BaCu2O2 (No. 141) | r2SCAN meta-GGA | E_form -1.5 eV per atom
Ba4Cd3Sn (R-3m) | r2SCAN meta-GGA | E_form -0.5 eV per atom
RaSn (No. 63) | r2SCAN meta-GGA | E_form -0.7 eV per atom
CrB-type ScSi | r2SCAN meta-GGA | E_form -0.9 eV per atom
Ca3V10O25 (P1) | r2SCAN+U | E_form -2.6 eV per atom
Na3(BH4)2 (No. 166) | r2SCAN meta-GGA | E_form -0.3 eV per atom
Mn6FeCo5 (Immm) | r2SCAN meta-GGA | E_form -0.1 eV per atom
LiYO2 (No. 129) | r2SCAN meta-GGA | E_form -3.0 eV per atom
SnSb2Te3 (No. 156) | r2SCAN+rVV10 | E_form -0.2 eV per atom
CaSbS2I (No. 12) | r2SCAN+rVV10 | E_form -1.2 eV per atom
TbMnGe (Pnma) | r2SCAN meta-GGA | E_form -0.7 eV per atom
LaIrO3 (No. 62) | r2SCAN meta-GGA | E_form -2.2 eV per atom
La3RuIn (No. 194) | r2SCAN meta-GGA | E_form -0.5 eV per atom
DyZnAl (P63/mmc) | r2SCAN meta-GGA | E_form -0.5 eV per atom
Ba4N2HBr (No. 166) | r2SCAN meta-GGA | E_form -1.1 eV per atom
Ba8Mn8O21 (No. 6) | HSE06 hybrid DFT | E_form -2.4 eV per atom
CaLa3Pt2 (Pmc21) | r2SCAN meta-GGA | E_form -0.9 eV per atom
Sc4PdZn3 (No. 123) | revTPSS | E_form -0.5 eV per atom
LiAl2Te3I (No. 8) | r2SCAN+rVV10 | E_form -0.7 eV per atom
LaZnPO (No. 129) | HSE06 hybrid DFT | E_form -2.0 eV per atom
ScMn2BC (No. 63) | r2SCAN meta-GGA | E_form -0.4 eV per atom
Ba4Nd2Cu6O13 (No. 47) | r2SCAN meta-GGA | E_form -2.1 eV per atom
L-Mg2NF | r2SCAN meta-GGA | E_form -2.0 eV per atom
BaCd (Pm-3m) | r2SCAN meta-GGA | E_form -0.3 eV per atom
Y2Fe2Cl (P63/mmc) | r2SCAN meta-GGA | E_form -0.7 eV per atom
PdAs2O6 (No. 162) | r2SCAN meta-GGA | E_form -1.1 eV per atom
SnV6O12 (P-1) | r2SCAN+U | E_form -2.4 eV per atom
Cu2ZnCl4 (No. 121) | r2SCAN meta-GGA | E_form -0.9 eV per atom
Ti3GeO8 (C222) | r2SCANh | E_form -3.0 eV per atom
InAlSb2 (P-4m2) | r2SCAN+rVV10 | E_form -0.2 eV per atom
Fe8Pt (No. 139) | r2SCAN meta-GGA | E_form -0.1 eV per atom
SrCaSi (No. 62) | LAK | E_form -0.5 eV per atom